Simulation summary

r²SCAN run on CaLuAlO4 (I4mm) finished: volume = 10.9 Å3/atom
HSEsol run on KCaAs (P-6m2) finished: calculated direct gap E_g^dir = 0.65 eV, density ρ = 2.38 g cm⁻³
HSE run on Ba4Lu2Ti2O11 (Fmm2) finished: volume = 15.6 Å3/atom
r²SCAN run on filled skutterudite NdFe4P12 (remark: 4f moments left out) finished: magnetization M = 0.00 μB per atom [expt.: saturation moment per atom = 0.101 μB (filled skutterudite, single crystal, 1.4 K, at 5 T, magnetization)]
GGA-PBE run on TbNiIn2 (No. 63) finished: bulk modulus K = 81 GPa
r²SCAN run on Cs2GaAlH6 (No. 12) finished: formation energy = -0.29 eV atom⁻¹
r²SCAN run on Mn2Co (No. 139) finished: volume = 12.6 Å3/atom
r²SCAN run on FeTeSe (P213) finished: maximum local magnetic moment = 3.25 μ_B, μ_0M_s = 0.00 T, E(lowest non-FM order) − E(FM) = -43 meV per magnetic atom
r2SCAN+rVV10 run on GaHfTaO6 (No. 149) finished: volume = 11.0 Å3/atom
r2SCAN+rVV10 run on Li2LaPd2 (No. 139) finished: formation energy = -0.52 eV atom⁻¹
r²SCAN run on Ag5Fe3Al2S10 (No. 5) finished: density ρ = 4.27 g cm⁻³, decomposition energy (negative if stable) = 19 meV atom⁻¹, atomisation energy per atom = 3.86 eV atom⁻¹
r²SCAN run on ReOs8Ir (R3m) finished: formation energy = -0.01 eV atom⁻¹
r2SCAN+rVV10 run on AuInSe2 (P-4m2) finished: density ρ = 7.17 g cm⁻³, decomposition energy (negative if stable) = 116 meV atom⁻¹, atomisation energy per atom = 3.29 eV atom⁻¹, DOS at E_F = 0.02 per eV per atom
HSE run on KCuP2S6 (No. 1) finished: calculated band gap = 2.86 eV
a learned potential, on a structure that the potential relaxed and DFT didn't run on NaYSiSe4 (No. 4) finished: MLIP-relaxed volume (no DFT relaxation) = 25.96 Å3/atom, energy of formation ΔE_f from a machine-learned interatomic potential at the geometry optimized with that potential rather than DFT = -1.347 eV atom⁻¹, MLIP energy above competing phases (MLIP-relaxed structure, no DFT relaxation) = 20 meV atom⁻¹
r2SCAN+U run on MnCrVO6 (No. 2) finished: density ρ = 4.13 g cm⁻³